Simulation summary

[HISS] Ga on Al's site near the interface of amorphous Al2O3 on amorphous InGaZnO4, 2.0 Å into the amorphous Al2O3 from interface 2, at a site bonded to 4 O, Fermi level at the VBM of amorphous InGaZnO4, against α-Ga and fcc Al (remark: one site in one model; a hybrid's energy for a metal is a doubtful reference; not checked against measurements): E_f (q = 0) = 3.19 eV
[HSE] Ge vacancy near the interface of pseudomorphic Si on Si0.75Ge0.25(001), 2.1 Å from the interface 1 plane, in Si₀.₇₅Ge₀.₂₅, coordinated to 4 Si (remark: one site in one model; a nearby site is lower; a lower state of another sort isn't counted; this method missed its lab check): vertical CTL from q = +1 to q = 0 with respect to the Si₀.₇₅Ge₀.₂₅ VBM = 0.13 eV, E_rel (q: +1 → 0, after the vertical transition) = 0.10 eV, ΔQ (+1/0) = 5.4 amu^½ Å
[r2SCAN molecular dynamics] initially bare Ge(100), with buckled dimers (p(2×2)), then modified (added HCl: 0.8 per nm²), recoil ejection of Cl from the surface, kick along the outward normal to the Cl atom, which has 1 Cl-Ge bond to the surface and is outermost, 1.28 nm² cell at 0 K (remark: this method missed its lab check on differences between elements' cohesive energies): energy threshold for recoil-induced ejection (E_thr) = 3.93 eV, threshold recoil energy / frozen-atom removal energy = 1.08
[r2SCAN with a full core hole] gallium zinc oxide (amorphous, 1 Ga per 5 Zn), O atom (neighbours Zn at 1.83 Å (which has 4 O), Zn at 1.86 Å (4 O), Zn at 1.91 Å (4 O); 2.74 Å from the defect) at an O vacancy (charge +2; the missing O was bonded to 1 Ga and 2 Zn; nearest metals Ga at 2.4 Å, Zn at 2.7 Å, Zn at 2.7 Å, Zn at 2.7 Å and Zn at 2.8 Å) (remark: such values missed their lab check; a learned potential made the glass): shift in the O K-edge absorption threshold with respect to the same atom without the defect = -0.21 eV, defect-induced shift of the same atom's O K-edge absorption centroid = 0.17 eV
[r2SCAN+rVV10 + harmonic transition-state theory on rescaled r2SCAN geometries and vibrations] orthorhombic molybdenum mononitride (MoN) (No. 62), He diffusing interstitially, slowest direction, parallel to [001] (remark: not checked against measurements; most of the impurity would be trapped at vacancies, so a measured diffusivity would be lower): log₁₀ D (D in m²/s) at 100 °C = -29.5, log₁₀ D (D in m²/s) at 400 °C = -19.0, log₁₀ D (D in m²/s) at 800 °C = -14.2, activation energy for diffusion from the Arrhenius slope at 400 °C = 1.74 eV, log₁₀[D₀/(m² s⁻¹)] at 400 °C = -6.0
[one-shot HSE06 on r2SCAN+rVV10 orbitals and geometries] a free-standing (001) film of 6 cation layers cut from antipolar orthorhombic (Pbca) ZrO2, indexed on a 10.1 × 5.3 × 5.1 Å cell, bare, doped with 2 Al for Zr and 1 O vacancy per 53 Å² cell, dopants in the middle layers (remark: not checked against measurements; the doped film is only metastable; includes a rearrangement of a face): solution energy relative to corundum and monoclinic ZrO₂ = 1.180 eV per Al
[r2SCAN+rVV10] α-cristobalite SiO2(101) with 4.9 single silanols per nm², etch step (*O)2SiCl2 + HCl(g) → (*O)SiCl3 + *OH (HCl breaking the Si-O back bond; once the site has reacted with 1 HCl), 1.63 nm² cell (remark: this method missed its lab check on barriers): E_a (from the adsorbed state) = 1.81 eV, E_TS (relative to separated reactants) = 1.37 eV, E_a (reverse) = 0.67 eV
[RPBE on rescaled r2SCAN geometries] tetragonal iridium(IV) oxide (IrO₂) (No. 136), N trapped at a vacancy of O (remark: not checked against measurements): common logarithm of the vacancy content per matrix atom that puts half of the N in N–vacancy complexes at 100 °C = -71.6, common logarithm of the vacancy content per matrix atom that puts half of the N in N–vacancy complexes at 400 °C = -39.6, common logarithm of the vacancy content per matrix atom that puts half of the N in N–vacancy complexes at 800 °C = -24.8
[PBEsol ΔSCF on r2SCAN+rVV10 geometries] bare (10-10) face of GaN, Si atom (in Cl3Si; bonded to 3 Cl, and to N of the surface) of reacted SiCl4 (split into Cl3Si (on Ga and N) and Cl (on Ga)), surface coverage 1.01 nm⁻² (remark: its lab check passed, but had no case like this; other products may be lower): Si 2p3/2 binding energy (referenced to the vacuum level of the adsorbate-free surface, calibrated to one measured line) = 108.07 eV
[GGA-PBEsol] W₃₆Si₅₄C₁₀ as a non-crystalline solid, melt-quench model (remark: a learned potential made the glass): density d = 9.68 g/cm^3
[ωB97M-V/SMD//B3LYP-D4 with no outer waters] aqueous species PtBr(H₂O)₃⁺, four-coordinate square planar, total spin 0: IAO partial charge of Pt = 0.81 e, net charge on the Br ligand from IAO population analysis = -0.50 e, average H2O ligand charge (IAO) = 0.23 e, max q_IAO(H) = 0.458 e
[rev-vdW-DF2] Zr(cyclo[CCHCHCHCH])CpCl2 adsorbed on Si-terminated ZrSi2(021) (axes c < a < b): nearest-neighbour C_ads–Si_surf distance = 1.91 Å, nearest-neighbour C_ads–Zr_surf distance = 2.62 Å, nearest-neighbour Cl_ads–Zr_surf distance = 2.97 Å, max. Zr-C bond length (adsorbate) = 2.55 Å, max. C-C bond length (adsorbate) = 1.45 Å, intramolecular Zr–Cl bond length of the adsorbed species = 2.48 Å
[r²SCAN] In2O3 (Ia-3) with Mo on 3.12% of the In sites (9.5×10²⁰ cm⁻³), periodic array of neutral dopants, site beside 6 O, at the undoped r2SCAN lattice, site symmetry -3, no spin-orbit coupling (remark: not checked against measurements; another form is close in energy, and other methods may prefer it; dopant states pin the Fermi level, so the carrier count is an estimate): total magnetization per dopant atom = 2.83 Bohr magnetons, Mo local moment = 2.35 Bohr magnetons, contribution of Mo's neighbours to the magnetic moment = 0.04 Bohr magnetons
[r2SCAN+rVV10 + SOC] neighbouring Co_Mo + O_S defect pair in a free-standing 2H-MoS₂ monolayer (remark: such values missed their lab check): charge-state transition level (2−/−) referenced to the VBM = 2.18 eV, charge-state transition level (2−/−) under the CBM = -0.45 eV, ε(-1/-2) − E_vac = -3.94 eV
[ωB97M-V/SMD//B3LYP-D4] second intermediate in the aqueous cleavage of the Si-N bond of Si(NHSiH3)F2-NHSiH3 (a cluster model of silicon nitride) by F⁻ with NH4⁺, 3 further explicit waters, etchant at 1 mol/L, its parts already together, associative path; at this point: adduct: Wiberg bond index of the Si–N bond to the leaving group = 0.46, IAO atomic charge at the Si centre = 1.94 e, intrinsic atomic orbital (IAO) charge of the departing nitrogen = -0.96 e
[HSE] regular Si atom (as a self-trapping site) near the interface of SiO2 on Si(001) (model 3), 4.1 Å into the amorphous SiO2 from interface 2, at a site bonded to 4 O, Fermi level at the VBM of Si (remark: one site in one model; not checked against measurements): formation energy from the neutral site as built, charge 0 = 0.00 eV